Simulation summary

C8H6CdClN3O3S in P21 by r2SCAN+rVV10 and r2SCAN => C46 0.6 GPa
Co4Pd3 in I4/mmm by PBEsol => minority-spin electron-phonon coupling constant λ 0.86, electron–phonon transport coupling constant λ_tr for minority-spin carriers 0.85